Computed values

Task: estimate the r2SCAN meta-GGA result for ScSCl (space group Pmmn) (temperature: 600, doping: 21).
Answer: m*_cond (n-type, n = 10²¹ cm⁻³, T = 600 K) 1.73 m_e, N_v*K* (n-type, n = 10²¹ cm⁻³, T = 600 K) 3.6, doping-optimised n-type power factor along the most favourable axis at 600 K for a 10 fs scattering time 91.0 μW/(cm K²), conductivity mass for p-type doping of 10²¹ cm⁻³ at 600 K 1.06 m_e, Fermi surface complexity factor at a hole concentration of 10²¹ cm⁻³ and 600 K 1.2 and doping-optimized p-type power factor along the most favorable axis at 600 K for a 10 fs scattering time 30.4 μW/(cm K²)

Q: What does r2SCAN, from the optical spectrum give for ReHfSi (space group P-62m)?
A: The Drude plasma frequency is 2.35 eV.